CuFeTi2O6 [R3], neutral Cu vacancy, 40-atom cell
functional: PBEsol
average outward movement of the atoms coordinating the defect site: 0.102 Å
maximum host-atom displacement: 0.105 Å

MgCr2O4 [Fd-3m], neutral Mg vacancy, 28-atom cell
functional: r2SCAN
remark: not the ground state
average outward movement of the atoms coordinating the defect site: 0.135 Å
maximum host-atom displacement: 0.135 Å

ScIn2AlO6 [Cm], point defect Al(In)^0 (6-fold site), 30-atom host supercell
functional: PBE
average outward movement of the atoms coordinating the defect site: -0.114 Å
maximum host-atom displacement: 0.397 Å

SnGe2SeTe2 [P3m1], point defect V(Te)^0 (6-fold site), 24-atom host supercell
functional: r2SCAN
average outward movement of the atoms coordinating the defect site: -0.083 Å
maximum host-atom displacement: 0.553 Å

Hf2Zr3CN4 [Cm], point defect V(N)^0 (site 2 of 4), 30-atom host supercell
functional: r2SCAN
average outward movement of the atoms coordinating the defect site: 0.060 Å
maximum host-atom displacement: 0.081 Å

LaYAl2O6 [R32], point defect Al(La)^0, 40-atom host supercell
functional: PBEsol
average outward movement of the atoms coordinating the defect site: -0.486 Å
maximum host-atom displacement: 0.486 Å

MgZnO2 [Cm], neutral Zn vacancy, under +3% of biaxial strain in the (11-20) plane, 32-atom cell
functional: PBEsol
average outward movement of the atoms coordinating the defect site: 0.427 Å
maximum host-atom displacement: 0.789 Å

CaFe2PAs [I4mm], neutral As vacancy, 25-atom cell
functional: PBE
remark: doubtful
average outward movement of the atoms coordinating the defect site: -0.151 Å
maximum host-atom displacement: 0.165 Å

Si5GeN8 [Pm], neutral N vacancy (site 5 of 8), 28-atom cell
functional: PBE
average outward movement of the atoms coordinating the defect site: -0.096 Å
maximum host-atom displacement: 0.202 Å

orthorhombic platinum silicide, point defect Si(Pt)^0, 32-atom host supercell
functional: r2SCAN
average outward movement of the atoms coordinating the defect site: 0.020 Å
maximum host-atom displacement: 0.294 Å

WRu [P-6m2], point defect Ru(W)^0, 36-atom host supercell
functional: PBEsol
average outward movement of the atoms coordinating the defect site: -0.022 Å
maximum host-atom displacement: 0.025 Å

MoAl5 [R-3c], point defect V(Al)^0 (next to 10 Al and 2 Mo), 48-atom host supercell
functional: PBE
average outward movement of the atoms coordinating the defect site: -0.076 Å
maximum host-atom displacement: 0.231 Å

Bi2FeAlO6 [R3], neutral Bi vacancy (site 2 of 2), 40-atom cell
functional: PBEsol
remark: not the ground state
average outward movement of the atoms coordinating the defect site: 0.152 Å
maximum host-atom displacement: 0.295 Å

TiMoAl10 [P312], point defect V(Al)^0 (site 3 of 5), 36-atom host supercell
functional: PBE
average outward movement of the atoms coordinating the defect site: -0.016 Å
maximum host-atom displacement: 0.129 Å

WMoN2 [Pmc21], neutral Mo vacancy, 32-atom cell
functional: r2SCAN
average outward movement of the atoms coordinating the defect site: 0.004 Å
maximum host-atom displacement: 0.142 Å

HfTi3CN [Amm2], point defect V(Ti)^0 (next to 1 C and 2 N), 24-atom host supercell
functional: PBEsol
average outward movement of the atoms coordinating the defect site: 0.070 Å
maximum host-atom displacement: 0.153 Å